Relaxed structures from a DFT study of these cases:
- an N vacancy with added H near the interface of Si3N4 on Si(001)
- an N vacancy near the interface of Si3N4 on Si(001)

They can include metastable forms and reference structures, such as a clean host or a free molecule. Learned potentials proposed many of the starting structures, and made any amorphous part.

A periodic cell (H19N71Si163, charge -2), relaxed in r2SCAN:
253
Lattice="11.5491 0 0 0 11.5491 0 0.5542 0.4135 28.1478" pbc="T T T"
N 6.861 3.485 0.033
N 11.407 5.014 0.058
Si 6.605 8.893 0.064
H 0.064 5.997 0.194
N 6.622 10.578 0.197
N 4.036 3.917 0.435
N 4.18 0.188 0.59
Si 9.751 0.426 0.826
Si 9.946 4.519 0.97
Si 9.77 8.424 0.977
Si 2.474 3.469 1.131
Si 5.63 3.773 1.204
Si 2.821 7.729 1.331
Si 2.568 11.514 1.255
Si 5.663 11.375 1.437
Si 5.217 7.817 1.563
Si 9.986 2.351 2.231
Si 2.123 5.669 2.339
Si 9.783 6.354 2.374
Si 5.875 5.785 2.51
Si 9.641 10.173 2.489
Si 5.987 1.901 2.585
Si 2.164 9.638 2.59
Si 2.273 1.818 2.703
Si 5.708 9.655 2.96
Si 8.033 2.168 3.73
Si 0.187 6.053 3.709
Si 0.209 2.154 3.806
Si 7.868 6.048 3.765
Si 0.099 9.888 3.785
Si 3.955 5.775 3.892
Si 7.824 9.847 3.961
Si 4.14 1.94 4.066
Si 3.829 9.74 4.242
Si 0.174 4.119 5.127
Si 7.917 4.09 5.124
Si 0.153 7.929 5.15
Si 0.154 0.233 5.214
Si 7.88 0.276 5.234
Si 7.837 7.886 5.244
Si 4.028 3.94 5.313
Si 3.928 7.704 5.331
Si 3.983 0.136 5.508
Si 9.81 4.087 6.529
Si 9.79 0.2 6.618
Si 2.047 4.054 6.584
Si 6 4.058 6.568
Si 1.999 7.862 6.627
Si 5.91 7.856 6.605
Si 9.789 7.874 6.557
Si 1.995 0.224 6.714
Si 5.992 0.207 6.696
Si 9.78 2.183 7.927
Si 2.013 2.184 8.009
Si 5.944 2.178 7.986
Si 2.023 5.958 7.982
Si 5.934 5.959 7.973
Si 9.783 5.981 7.955
Si 2.037 9.784 7.991
Si 5.94 9.775 7.984
Si 9.775 9.78 7.961
Si 3.982 2.201 9.319
Si 7.871 2.198 9.322
Si 3.974 5.997 9.309
Si 7.849 5.991 9.326
Si 3.986 9.804 9.323
Si 11.649 2.199 9.361
Si 11.677 5.976 9.361
Si 7.849 9.764 9.351
Si 11.681 9.771 9.366
Si 3.976 0.223 10.603
Si 7.843 0.225 10.587
Si 11.671 0.216 10.617
Si 3.958 4.124 10.714
Si 7.822 4.118 10.728
Si 3.973 7.886 10.733
Si 11.668 4.111 10.764
Si 7.813 7.854 10.772
Si 11.697 7.857 10.786
Si 9.746 0.191 11.944
Si 2.047 0.273 11.948
Si 5.917 0.277 11.916
Si 2.057 4.127 12.122
Si 5.871 4.148 12.084
Si 9.733 4.131 12.1
Si 9.746 7.829 12.125
Si 2.09 7.877 12.183
Si 5.857 7.867 12.16
Si 9.729 2.117 13.265
Si 5.761 2.17 13.306
Si 9.734 9.833 13.324
Si 2.046 9.947 13.338
Si 5.92 9.94 13.291
Si 2.134 2.151 13.367
Si 9.728 5.969 13.622
Si 2.117 5.958 13.666
Si 5.804 5.96 13.657
Si 7.751 2.115 14.495
Si 11.668 2.103 14.566
Si 4.008 10.21 14.6
Si 7.825 9.827 14.68
Si 11.637 9.876 14.67
Si 3.965 2.535 14.806
Si 7.755 5.936 14.996
Si 11.699 5.971 14.992
Si 3.956 5.951 15.268
Si 7.755 0.269 15.901
Si 4.049 8.335 15.905
Si 11.545 0.262 15.995
Si 3.962 0.563 16.076
Si 7.713 3.798 16.091
Si 11.655 3.838 16.118
Si 7.771 8.012 16.214
Si 11.739 8.065 16.17
Si 1.93 0.319 17.307
Si 9.578 0.791 17.255
Si 9.684 3.241 17.271
Si 2.233 8.772 17.269
H 9.706 9.941 17.287
Si 5.951 0.328 17.399
Si 3.9 4.367 17.446
Si 9.762 8.441 17.407
Si 5.822 8.674 17.406
Si 1.732 3.339 17.781
Si 6.145 3.401 17.829
N 1.994 10.334 18.135
N 5.92 10.281 18.155
N 1.587 1.651 18.439
N 2.513 7.542 18.438
N 6.331 1.625 18.564
N 6.883 4.659 18.713
H 11.469 6.638 18.691
N 5.496 7.52 18.652
H 6.208 6.796 18.789
N 9.745 3.986 18.917
N 1.194 4.482 19.018
N 3.725 5.25 19.007
H 5.325 10.259 18.984
Si 4.021 6.913 19.239
Si 1.039 7.357 19.337
Si 9.223 11.614 19.518
Si 8.187 4.329 19.631
H 4.876 3.329 19.686
Si 10.11 8.685 19.729
Si 11.249 4.143 19.79
N 11.851 8.882 19.83
Si 1.64 10.059 19.824
N 10.868 0.305 19.975
Si 0.789 1.225 19.952
Si 7.14 1.21 20.134
Si 2.384 5.075 20.139
N 9.103 10.021 20.244
N 2.915 9.155 20.449
N 11.851 2.71 20.579
N 7.381 2.909 20.712
N 1.672 6.585 20.708
H 10.994 11.253 20.78
N 1.694 11.506 20.827
Si 5.649 3.457 20.924
H 6.284 8.806 20.892
N 9.396 7.709 21.027
H 3.614 9.743 20.971
N 4.205 6.938 21.072
N 8.427 5.12 21.153
N 10.983 4.949 21.334
Si 2.763 7.777 21.398
N 6.185 0.564 21.499
H 6.475 5.565 21.451
N 3.03 4.397 21.639
Si 8.465 9.151 21.621
Si 9.696 6.135 21.746
N 6.744 9.242 21.691
N 5.801 4.897 21.811
Si 11.19 3.305 21.998
Si 8.289 3.66 22.024
Si 4.288 5.587 22.124
N 3.287 1.62 22.249
Si 5.046 1.722 22.245
N 4.162 10.55 22.224
N 9.667 2.635 22.281
Si 5.81 10.574 22.335
Si 2.801 11.508 22.261
H 11.583 8.706 22.41
Si 2.537 3.095 22.697
H 11.074 11.453 22.864
N 11.358 7.945 23.037
N 2.464 8.154 22.986
N 0.845 2.948 23.134
N 9.025 9.486 23.284
N 9.377 6.384 23.485
N 8.041 3.811 23.732
N 4.226 5.92 23.847
N 2.111 10.9 23.82
N 5.468 1.861 23.939
Si 9.102 2.379 23.88
Si 1.212 7.456 23.851
Si 9.895 8.051 23.867
N 10.906 11.494 23.864
N 8.262 0.906 23.952
N 1.43 5.799 23.992
N 6.275 10.712 24.073
H 4.478 7.913 24.219
Si 2.77 9.316 24.2
Si 9.251 11.029 24.233
N 3.121 3.496 24.261
H 0.61 5.298 24.302
Si 8.431 5.319 24.507
Si 6.651 0.78 24.555
Si 2.854 5.168 24.68
N 4.348 8.789 24.717
Si 0.492 2.745 24.782
Si 0.83 11.536 24.8
N 7.065 6.275 24.886
N 10.327 2.549 24.985
Si 5.502 5.622 24.959
Si 4.467 2.744 25.051
N 1.487 8.452 25.251
Si 5.621 9.718 25.302
N 1.295 1.496 25.559
N 10.178 8.361 25.587
N 5.241 4.112 25.738
N 11.991 4.105 25.827
N 8.864 10.787 25.923
N 9.139 4.861 26.037
Si 10.361 3.721 26.202
Si 11.759 9.008 26.243
N 11.951 10.693 26.174
N 6.62 0.966 26.284
N 3.931 1.73 26.348
N 7.028 8.786 26.329
N 2.835 5.291 26.43
Si 6.782 7.025 26.45
Si 8.883 9.167 26.387
N 5.2 6.485 26.537
N 4.794 10.556 26.522
H 4.02 10.037 26.916
Si 5.046 0.613 27.017
Si 2.308 1.714 26.959
Si 4.457 5.026 27.025
Si 1.429 4.571 27.114
Si 8.046 11.886 27.098
H 10.359 3.221 27.579
Si 8.595 5.029 27.694
N 7.784 6.521 27.712
Si 12.036 11.041 27.848
N 9.077 1.309 27.931
N 2.041 3.187 27.937
H 3.004 8.33 28.047
N 11.663 9.207 28.036
N 2.059 11.881 28.017
H 7.754 2.93 28.139
H 8.386 7.253 28.084
N 8.887 8.924 28.092

A periodic cell (H19N71Si163, charge +2), relaxed in r2SCAN:
253
Lattice="11.5491 0 0 0 11.5491 0 0.5542 0.4135 28.1478" pbc="T T T"
N 6.845 3.528 0.024
N 11.385 5.028 0.069
Si 6.582 8.943 0.091
N 6.566 10.629 0.15
H 0.104 5.984 0.274
N 4.026 3.956 0.473
N 4.157 0.197 0.595
Si 9.734 0.448 0.823
Si 9.922 4.547 0.985
Si 9.733 8.454 0.977
Si 2.466 3.474 1.156
Si 5.633 3.801 1.223
Si 2.807 7.73 1.33
Si 2.541 11.516 1.261
Si 5.647 11.41 1.445
Si 5.204 7.824 1.561
Si 9.972 2.366 2.231
Si 2.114 5.671 2.351
Si 9.765 6.381 2.378
Si 5.881 5.802 2.523
Si 9.634 10.192 2.489
Si 5.986 1.922 2.589
Si 2.155 9.633 2.59
Si 2.261 1.812 2.711
Si 5.715 9.666 2.949
Si 8.032 2.163 3.73
Si 0.176 6.056 3.708
Si 0.199 2.151 3.801
Si 7.869 6.049 3.778
Si 0.094 9.882 3.78
Si 3.956 5.769 3.894
Si 7.825 9.845 3.961
Si 4.137 1.933 4.064
Si 3.831 9.732 4.231
Si 0.174 4.111 5.119
Si 7.922 4.079 5.122
Si 0.155 7.925 5.149
Si 0.156 0.225 5.201
Si 7.886 0.271 5.228
Si 7.846 7.884 5.248
Si 4.035 3.928 5.31
Si 3.938 7.696 5.326
Si 3.995 0.123 5.499
Si 9.818 4.06 6.521
Si 9.799 0.181 6.603
Si 2.051 4.035 6.572
Si 6.011 4.032 6.563
Si 2.008 7.847 6.618
Si 5.92 7.838 6.601
Si 9.799 7.859 6.559
Si 2.002 0.204 6.693
Si 6.004 0.187 6.685
Si 9.799 2.152 7.918
Si 9.799 5.95 7.939
Si 5.965 2.148 7.98
Si 2.024 2.155 7.99
Si 2.039 5.935 7.967
Si 5.955 5.932 7.961
Si 2.053 9.769 7.976
Si 5.958 9.757 7.973
Si 9.791 9.771 7.951
Si 3.995 2.156 9.293
Si 7.896 2.151 9.315
Si 11.67 2.153 9.35
Si 11.692 5.937 9.341
Si 3.995 5.96 9.285
Si 7.874 5.95 9.312
Si 7.87 9.741 9.336
Si 11.699 9.749 9.349
Si 4.005 9.776 9.303
Si 4 0.186 10.591
Si 7.875 0.184 10.598
Si 11.698 0.177 10.623
Si 3.982 4.072 10.676
Si 7.866 4.068 10.711
Si 11.695 4.063 10.741
Si 7.856 7.823 10.735
Si 11.704 7.826 10.744
Si 3.998 7.851 10.695
Si 5.934 0.223 11.914
Si 2.085 0.203 11.951
Si 5.9 4.089 12.033
Si 9.78 11.671 11.963
Si 2.092 4.082 12.086
Si 9.778 4.075 12.092
Si 2.097 7.835 12.109
Si 5.902 7.835 12.092
Si 9.773 7.795 12.109
Si 2.12 2.104 13.338
Si 5.865 2.129 13.298
Si 9.789 2.057 13.26
Si 2.051 9.853 13.322
Si 5.961 9.874 13.272
Si 9.773 9.769 13.363
Si 5.867 5.918 13.544
Si 2.114 5.936 13.583
Si 9.785 5.928 13.587
Si 7.833 2.022 14.518
Si 11.707 2.017 14.587
Si 4.026 10.012 14.556
Si 7.835 9.758 14.689
Si 11.692 9.774 14.714
Si 4.004 2.194 14.764
Si 7.793 5.872 14.908
Si 11.744 5.926 14.978
Si 4.003 5.939 15.079
Si 7.822 11.744 15.944
Si 7.869 3.763 16.045
Si 4.108 8.215 15.965
Si 11.626 11.72 16.017
Si 3.975 0.276 16.091
Si 11.686 3.791 16.083
Si 7.753 7.883 16.153
Si 11.829 7.97 16.245
Si 3.951 3.837 16.51
H 9.61 9.793 17.162
Si 9.672 0.675 17.29
Si 9.774 3.145 17.278
Si 9.732 8.299 17.305
Si 2.353 8.657 17.391
Si 5.959 11.707 17.37
Si 1.979 11.773 17.388
Si 6.119 3.291 17.541
Si 5.885 8.541 17.463
Si 1.786 3.308 17.698
N 6.042 10.154 18.192
N 2.118 10.232 18.258
N 6.133 1.617 18.43
N 1.636 1.639 18.475
N 2.779 7.392 18.543
N 5.647 7.386 18.749
N 9.786 3.983 18.888
N 6.648 4.34 18.906
N 1.318 4.524 18.919
H 11.581 7.177 18.928
H 6.831 10.129 18.85
H 6.455 6.809 18.956
N 4.008 5.031 19.412
Si 4.188 6.788 19.387
Si 9.94 11.147 19.398
Si 1.367 7.312 19.54
N 11.144 9.88 19.466
Si 9.833 8.705 19.607
Si 8.221 4.11 19.663
Si 11.323 4.246 19.749
Si 1.263 10.128 19.787
Si 0.789 1.365 20.028
Si 6.268 1.927 20.117
Si 5.356 4.216 20.119
N 8.754 10.077 20.126
N 10.682 0.858 20.236
Si 2.45 4.859 20.24
H 10.073 1.653 20.388
N 1.682 8.714 20.545
N 7.712 2.685 20.649
N 0.509 2.923 20.645
N 1.758 6.302 20.821
H 4.058 10.241 20.819
N 1.614 11.535 20.796
H 6.181 8.752 20.949
N 9.31 7.764 20.992
N 8.376 5.087 21.09
N 4.188 7.092 21.177
N 10.945 5.058 21.268
Si 2.61 7.681 21.523
N 6.086 0.68 21.553
H 6.581 5.481 21.624
Si 8.392 9.217 21.604
N 5.744 4.897 21.655
Si 9.614 6.166 21.694
N 6.644 9.234 21.722
N 3.118 4.302 21.762
N 4.045 10.454 21.817
H 7.016 0.883 21.967
Si 11.248 3.474 22.031
Si 8.295 3.632 22.008
Si 4.303 5.636 22.197
Si 2.666 11.465 22.196
N 3.241 1.585 22.301
Si 4.922 1.848 22.332
N 9.764 2.773 22.344
Si 5.679 10.475 22.37
H 11.606 8.756 22.478
Si 2.505 3.101 22.832
H 11.044 11.555 22.794
N 11.324 7.959 23.04
N 2.441 8.079 23.099
N 0.826 3.003 23.2
N 8.98 9.535 23.236
N 9.304 6.413 23.427
N 7.994 3.814 23.709
N 8.217 0.932 23.822
Si 9.841 8.077 23.842
N 2.138 10.848 23.779
N 10.914 11.517 23.805
N 5.483 2.03 23.916
Si 9.11 2.417 23.887
N 4.238 5.913 23.893
Si 1.131 7.424 23.917
N 6.065 10.825 24.022
N 1.383 5.774 24.054
H 4.464 7.908 24.224
Si 9.259 11.067 24.187
Si 2.692 9.242 24.309
N 3.107 3.509 24.36
Si 6.632 0.856 24.535
H 0.617 5.268 24.495
Si 8.401 5.332 24.498
N 4.344 8.83 24.633
Si 2.838 5.193 24.741
Si 11.988 2.729 24.837
Si 0.826 11.535 24.772
N 7.046 6.298 24.887
Si 5.498 5.644 25.028
N 10.278 2.506 25.053
Si 4.462 2.809 25.145
N 1.43 8.431 25.309
Si 5.584 9.738 25.324
N 1.315 1.482 25.525
N 10.116 8.402 25.554
N 5.238 4.154 25.819
N 11.952 4.082 25.876
N 8.814 10.84 25.853
N 9.117 4.875 26.015
N 11.922 10.706 26.141
N 6.593 0.992 26.24
Si 10.312 3.717 26.247
N 3.932 1.718 26.343
N 6.993 8.839 26.27
Si 11.688 9.03 26.266
Si 6.774 7.079 26.45
Si 8.83 9.223 26.361
N 2.811 5.34 26.472
N 4.74 10.567 26.517
N 5.185 6.543 26.556
Si 5.035 0.61 27.039
Si 2.302 1.712 26.963
H 4.049 10.017 27.014
Si 4.433 5.093 27.091
Si 8.029 11.924 27.08
Si 1.41 4.575 27.151
H 10.282 3.233 27.622
Si 8.582 5.072 27.693
N 7.798 6.578 27.683
Si 12.009 11.067 27.832
N 9.066 1.326 27.911
N 2.054 3.185 27.929
H 2.992 8.333 28.044
N 11.616 9.239 28.024
N 2.045 11.877 28.001
H 7.742 2.975 28.132
H 8.384 7.303 28.086
N 8.856 8.997 28.064

A periodic cell (H19N71Si163, charge +2), relaxed in r2SCAN:
253
Lattice="11.5491 0 0 0 11.5491 0 0.5542 0.4135 28.1478" pbc="T T T"
N 6.837 3.54 0.024
N 11.374 5.04 0.083
Si 6.568 8.956 0.086
N 6.551 10.642 0.142
H 0.092 5.995 0.288
N 4.018 3.962 0.484
N 4.146 0.196 0.593
Si 9.719 0.453 0.823
Si 9.912 4.557 0.999
Si 9.719 8.459 0.982
Si 2.459 3.478 1.169
Si 5.628 3.807 1.229
Si 2.803 7.731 1.334
Si 2.533 11.515 1.265
Si 5.638 11.416 1.443
Si 5.199 7.83 1.561
Si 9.965 2.369 2.233
Si 2.11 5.674 2.358
Si 9.758 6.389 2.39
Si 5.877 5.809 2.526
Si 9.627 10.197 2.492
Si 5.982 1.925 2.589
Si 2.152 9.634 2.594
Si 2.258 1.81 2.717
Si 5.713 9.673 2.948
Si 8.028 2.162 3.732
Si 0.172 6.058 3.715
Si 0.194 2.15 3.803
Si 7.864 6.05 3.786
Si 0.09 9.882 3.782
Si 3.954 5.771 3.899
Si 7.822 9.845 3.965
Si 4.136 1.932 4.068
Si 3.831 9.731 4.233
Si 0.174 4.11 5.121
Si 7.922 4.077 5.125
Si 0.156 0.223 5.204
Si 7.886 0.27 5.232
Si 0.156 7.926 5.154
Si 4.037 3.927 5.312
Si 3.94 7.697 5.329
Si 7.846 7.885 5.253
Si 3.997 0.121 5.502
Si 9.82 4.057 6.524
Si 9.801 0.178 6.607
Si 2.053 4.031 6.572
Si 6.013 4.029 6.567
Si 2.011 7.845 6.621
Si 5.922 7.835 6.606
Si 9.801 7.857 6.563
Si 2.004 0.2 6.695
Si 6.006 0.183 6.689
Si 9.804 2.148 7.921
Si 9.804 5.946 7.941
Si 5.971 2.144 7.984
Si 2.03 2.151 7.991
Si 2.043 5.931 7.966
Si 5.962 5.929 7.963
Si 2.059 9.765 7.979
Si 5.964 9.753 7.977
Si 9.797 9.767 7.955
Si 7.904 2.145 9.319
Si 4.001 2.15 9.295
Si 7.881 5.944 9.315
Si 11.7 5.93 9.342
Si 4.001 5.954 9.284
Si 7.877 9.735 9.341
Si 4.012 9.771 9.305
Si 11.678 2.147 9.352
Si 11.707 9.743 9.353
Si 4.01 0.18 10.593
Si 7.886 0.177 10.603
Si 11.709 0.171 10.626
Si 3.992 4.068 10.675
Si 7.877 4.062 10.714
Si 11.706 4.058 10.742
Si 4.007 7.842 10.694
Si 7.867 7.816 10.738
Si 11.713 7.817 10.746
Si 5.944 0.215 11.917
Si 2.098 0.195 11.954
Si 5.909 4.082 12.033
Si 9.794 11.663 11.966
Si 2.105 4.076 12.087
Si 9.79 4.067 12.094
Si 2.109 7.825 12.109
Si 5.912 7.825 12.091
Si 9.786 7.787 12.113
Si 9.805 2.05 13.261
Si 2.141 2.099 13.34
Si 5.878 2.123 13.298
Si 2.066 9.842 13.322
Si 5.972 9.862 13.27
Si 9.788 9.759 13.367
Si 5.88 5.909 13.545
Si 2.131 5.927 13.586
Si 9.799 5.917 13.591
Si 7.847 2.015 14.514
Si 11.728 2.01 14.584
Si 4.04 9.998 14.558
Si 7.846 9.743 14.684
Si 11.711 9.761 14.717
Si 4.023 2.185 14.771
Si 7.806 5.86 14.911
Si 11.762 5.919 14.98
Si 4.022 5.929 15.084
Si 7.815 11.731 15.93
Si 7.882 3.748 16.05
Si 4.126 8.203 15.971
Si 11.656 11.712 16.013
Si 3.993 0.262 16.092
Si 11.72 3.782 16.084
Si 7.766 7.872 16.154
Si 11.852 7.959 16.252
Si 3.987 3.828 16.519
Si 9.68 0.653 17.244
H 9.627 9.773 17.163
Si 9.799 3.127 17.256
Si 9.749 8.278 17.302
Si 2.377 8.644 17.404
Si 5.971 11.695 17.378
Si 2.006 11.764 17.395
Si 5.904 8.528 17.469
Si 6.154 3.252 17.568
Si 1.826 3.304 17.7
N 6.062 10.14 18.193
N 2.139 10.224 18.269
N 1.687 1.639 18.485
N 6.133 1.593 18.45
N 2.805 7.38 18.557
N 5.669 7.375 18.76
H 6.854 10.121 18.848
N 9.82 3.947 18.892
N 6.696 4.303 18.943
N 1.349 4.511 18.93
H 11.608 7.152 18.934
H 6.488 6.824 18.993
Si 9.967 11.124 19.335
N 4.038 5.016 19.421
Si 4.215 6.773 19.401
N 11.16 9.858 19.464
Si 8.271 4.128 19.642
Si 1.391 7.295 19.551
Si 9.838 8.695 19.603
Si 11.36 4.247 19.757
Si 1.274 10.111 19.791
H 10.173 1.741 19.94
Si 0.823 1.362 20.021
N 10.695 0.892 20.115
Si 5.37 4.175 20.128
N 8.777 10.085 20.098
Si 6.129 1.866 20.161
Si 2.482 4.847 20.25
N 1.696 8.699 20.554
N 7.743 2.608 20.664
N 0.51 2.915 20.657
H 8.41 1.845 20.799
N 1.782 6.286 20.833
H 4.011 10.27 20.842
N 1.585 11.52 20.81
H 6.193 8.855 20.882
N 9.296 7.772 20.989
N 8.373 5.086 21.076
N 4.209 7.064 21.194
N 10.94 5.062 21.262
N 5.856 0.72 21.462
Si 2.634 7.673 21.538
H 6.541 5.538 21.589
Si 8.385 9.255 21.587
N 5.775 4.872 21.669
Si 9.617 6.183 21.696
N 6.643 9.321 21.671
N 3.136 4.271 21.771
N 3.996 10.405 21.856
Si 11.224 3.47 22.031
Si 8.26 3.704 22.066
Si 4.316 5.604 22.21
Si 2.628 11.434 22.22
N 9.716 2.802 22.341
Si 5.682 10.589 22.291
N 3.163 1.573 22.353
Si 4.84 1.709 22.408
H 11.604 8.742 22.463
H 11.043 11.54 22.806
Si 2.472 3.106 22.86
N 11.311 7.954 23.031
N 2.433 8.068 23.111
N 0.791 3.027 23.214
N 8.976 9.554 23.223
N 9.285 6.425 23.424
N 7.972 3.841 23.748
N 8.216 0.953 23.846
Si 9.829 8.097 23.835
N 2.104 10.834 23.8
N 10.899 11.537 23.815
N 5.45 2.047 23.927
Si 9.09 2.428 23.902
N 4.233 5.901 23.9
Si 1.115 7.42 23.92
N 6.043 10.855 23.984
N 1.37 5.772 24.061
H 4.474 7.938 24.185
Si 9.242 11.086 24.191
Si 2.679 9.232 24.322
N 3.074 3.516 24.386
Si 6.623 0.87 24.515
H 0.609 5.266 24.509
Si 8.392 5.365 24.523
N 4.329 8.827 24.652
Si 2.825 5.202 24.757
Si 0.806 11.54 24.788
Si 11.971 2.742 24.854
N 7.03 6.319 24.898
Si 5.487 5.652 25.044
N 10.261 2.536 25.058
Si 4.437 2.821 25.165
N 1.408 8.425 25.313
Si 5.57 9.767 25.291
N 1.293 1.489 25.537
N 10.099 8.41 25.548
N 5.225 4.161 25.832
N 11.942 4.093 25.895
N 8.803 10.847 25.854
N 9.116 4.91 26.029
N 6.579 1.002 26.227
N 11.904 10.706 26.152
Si 10.3 3.741 26.259
N 6.981 8.856 26.265
Si 11.672 9.03 26.272
N 3.912 1.726 26.357
Si 8.816 9.231 26.361
N 2.799 5.353 26.488
Si 6.755 7.101 26.461
N 4.728 10.582 26.496
N 5.172 6.551 26.568
Si 5.026 0.617 27.037
Si 2.284 1.718 26.977
H 4.056 10.017 27
Si 4.421 5.103 27.105
Si 8.014 11.935 27.071
Si 1.4 4.585 27.169
H 10.251 3.246 27.629
Si 8.571 5.092 27.708
N 7.78 6.595 27.693
Si 11.993 11.067 27.842
N 9.054 1.332 27.908
N 2.042 3.193 27.943
H 2.985 8.334 28.048
N 11.603 9.236 28.03
N 2.028 11.88 28.011
H 7.736 2.988 28.13
H 8.366 7.319 28.096
N 8.844 9.008 28.064
